Q: What does DFT-PBEsol give for tetragonal TiVC (P4/nmm)?
A: The elastic stiffness c33 is 364.5 GPa, the elastic stiffness c44 is 123.4 GPa, the direction-averaged Drude plasma frequency is 4.160 eV, the bare in-plane plasma frequency ω_p,ab is 4.365 eV, the ω_p ∥ c is 3.716 eV and the direction-averaged ρλ is 9.315 10⁻¹⁶ Ω m².

Task: estimate the DFT-PBEsol result for tetragonal Y₃ZnAl₂ (P4/mmm).
Answer: elastic stiffness c33 90.04 GPa, elastic stiffness c44 66.52 GPa, direction-averaged Drude plasma frequency 3.185 eV, bare in-plane plasma frequency ω_p,ab 3.340 eV, ω_p ∥ c 2.848 eV and direction-averaged ρλ 21.75 10⁻¹⁶ Ω m²

Q: What does DFT-HSE06 give for hexagonal YNbN₂ (P6₃/mmc)?
A: The elastic stiffness c33 is 551.6 GPa, the elastic stiffness c44 is 179.0 GPa, the Poisson's ratio (Hill) is 0.219, the longitudinal wave velocity of the polycrystalline aggregate is 8.237 km/s, the transverse elastic wave velocity in the polycrystal is 4.941 km/s and the Debye temperature Θ_D from the average sound velocity is 711.4 K.

Q: What does HISS give for rhombohedral NaRuF₆ (R-3) (remark: doubtful: it relaxed to a cell whose proportions differ from the given one's by over 8%)?
A: The elastic stiffness c33 is 15.94 GPa, the elastic stiffness c44 is 7.80 GPa, the largest local spin magnetic moment μ_spin is 1.962 μ_B, the Poisson's ratio (Hill) is 0.026, the longitudinal wave velocity of the polycrystalline aggregate is 2.101 km/s and the transverse elastic wave velocity in the polycrystal is 1.466 km/s.